First-principles data

We ran DFT (PBEsol) on Zn5Se3Te2 [R3m] and found that its V/N is 24.5 Å³/atom.

We ran HISS on HgHf2Ti [P4/mmm] and found that its V/N is 20.4 Å³/atom.

We ran HSE06+D3 on Al2SeSBr2 [P-1] and found that its calculated E_gap is 4.31 eV.

When TaMn4Rh [F-43m] is calculated with DFT (PBEsol), the polycrystalline longitudinal sound velocity is 6.275 km s⁻¹, the polycrystalline shear wave velocity is 3.263 km s⁻¹ and the Θ_D (elastic) is 474.5 K.

When CaPdAuAg [I-4m2] is calculated with DFT (r2SCAN), the ρλ figure of merit for basal-plane transport is 16.43 10⁻¹⁶ Ω m² and the out-of-plane (c-axis) ρλ product is 13.43 10⁻¹⁶ Ω m².

When Ni2Cu2Al [I4/mmm] (+1% biaxial strain in the (001) plane) is calculated with DFT (r2SCAN), the DOS within ~0.2 eV of E_F is 0.433 states/eV per atom, the E(ε) − E(0) is 0.767 meV/atom and the mean biaxial stress (tension positive) is 1.051 GPa.

When AuSbSe2 [R-3m] (using the AuIrSe2 cell parameters) is calculated with vdW-DF-C09, the DOS within ~0.2 eV of E_F is 0.070 states/eV per atom.

We ran DFT (PBEsol) on LiAgAl2S4 [I-4] (remark: without LO-TO splitting) and found that its highest-frequency Γ mode without LO–TO splitting is 436 cm^-1.

When Cu2GaZn3 [P-4m2] is calculated with hybrid DFT (HSE06) (remark: without LO-TO splitting), the highest-frequency Γ mode without LO–TO splitting is 212 cm^-1.

We ran DFT (r2SCAN) on ZnIn2SnN4 [I-4] and found that its density ρ is 6.697 g/cm^3, its average nearest-neighbour interatomic distance is 2.088 angstrom, its lattice constant a is 4.891 angstrom, its c is 9.737 angstrom and its ⟨d⟩ from the In site to its 4 NNs is 2.163 angstrom.

We ran hybrid DFT (HSE06) on Cd2Zn3SSe4 [R3m] ((11-20) plane strained biaxially by -3%) and found that its V/N is 23.9 Å³/atom.

We ran MACE-MPA-0 (machine-learned potential) on BaSr2Cu6Ga3 [C2/m] and found that its modulus of rigidity (Hill average) is 23.34 GPa, its modulus of elasticity (Hill average) is 59.95 GPa, its frequency of the highest optical mode at Γ in the computed cell is 203.7 cm^-1, its mixing enthalpy with respect to R-3m BaCu2Ga and R-3m SrCu2Ga is 2.898 meV/atom, its ν (Hill average) is 0.284 and its polycrystalline longitudinal sound velocity is 3.709 km s⁻¹.

We ran OFR2 on In2MnCuF6 [Fm-3m] and found that its DOS within ~0.2 eV of E_F is 0.201 states/eV per atom, its spin polarization near the Fermi level is 100 % and its max. atomic spin moment m_s is 4.224 μB.

When Cd2Hg3S3Se2 [Imm2] is calculated with r2SCAN+rVV10, the E_f is -0.45 eV per atom.

When CoAuBi3 [P2_1/m] ((001) plane strained biaxially by +2%) is calculated with HISS+SOC, the DOS within ~0.2 eV of E_F is 0.310 states/eV per atom.

When ScInN2 [P4mm] is calculated with DFT (r2SCAN) (remark: without LO-TO splitting), the highest-frequency Γ mode without LO–TO splitting is 641 cm^-1.

When TaNb2AsBi2 [Imm2] is calculated with rSCAN (remark: doubtful: it includes the strain energy of another functional's geometry), the E_f is 0.05 eV per atom.

When RuNiGe2 [P4/mmm] is calculated with DFT (r2SCAN), the ρλ figure of merit for basal-plane transport is 10.09 10⁻¹⁶ Ω m² and the out-of-plane (c-axis) ρλ product is 14.04 10⁻¹⁶ Ω m².

When discandium carbide (Sc2C) [P6_3mc] is calculated with hybrid DFT (HSE06), the calculated E_gap is 0.00 eV.

When hawleyite (cadmium monosulfide) (strained +3% in shear between [110] and [001]) is calculated with Stillinger-Weber (force field), the E(ε) − E(0) is 3.248 meV/atom and the shear stress component is 1.397 GPa.

When Ta2Sn [P6_3/mmc] (using the Ta2Al cell parameters) is calculated with DFT (r2SCAN), the wavenumber of the lowest-lying optical phonon at the Brillouin zone centre (negative if imaginary) is -82.67 cm^-1.

We ran DFT (PBEsol) on LiCu3 [Pm-3m] (strained +1.2% in shear between [110] and [001]) and found that its wavenumber of the lowest-lying optical phonon at the Brillouin zone centre (negative if imaginary) is 173.0 cm^-1.

When Ta3W5 [Cmmm] is calculated with DFT (r2SCAN), the E_f is -0.10 eV per atom.

We ran DFT (r2SCAN) on ZrTi2RuN4 [R3m] and found that its density ρ is 6.974 g/cm^3, its average nearest-neighbour interatomic distance is 2.129 angstrom, its lattice constant a is 3.141 angstrom, its c is 28.77 angstrom and its ⟨d⟩ from the Ru site to its 6 NNs is 2.147 angstrom.

We ran DFT-LDA on CsK2Br3 [Immm] (remark: doubtful: it includes the strain energy of another functional's geometry) and found that its relative energy vs. the P-3m1 polymorph is 11.65 meV/atom.

We ran DFT (r2SCAN) on TiZn [P4/nmm] (using the TiAg cell parameters) and found that its DOS within ~0.2 eV of E_F is 0.872 states/eV per atom.

When Rb2Mg2AsBi [P4mm] is calculated with DFT (PBEsol), the hole effective mass m_h* harmonically averaged over directions is 0.448 m_e, the modulus of rigidity (Hill average) is 14.67 GPa, the modulus of elasticity (Hill average) is 36.03 GPa, the elastic modulus C11 is 53.99 GPa and the elastic modulus C12 is 7.48 GPa.

When SrYAgSe3 [Cmcm] is calculated with DFT-LDA, the calculated smallest valence-to-conduction band gap at the same k-point is 1.508 eV.

We ran HSE06+D3(BJ) on ZrMoS4 [Pmmn] (+3.6% strain applied along the [100] axis) and found that its DOS within ~0.4 eV of E_F is 0.304 states/eV per atom, its E(ε) − E(0) is 12.21 meV/atom and its uniaxial normal stress (compression negative) is 5.483 GPa.

When MgHgTe2 [Pmn2_1] (at 1 gigapascals) is calculated with PET-MAD-S 1.6 (machine-learned potential), the wavenumber of the lowest-lying optical phonon at the Brillouin zone centre (negative if imaginary) is 18.04 cm^-1.

When BaZnGaSi2 [I-4m2] is calculated with DFT (r2SCAN), the ρ(300 K) is 17.5 μΩ·cm.

We ran DFT-LDA on ZrSnSi2CGe3 [Cm] and found that its DOS within ~0.2 eV of E_F is 0.194 states/eV per atom.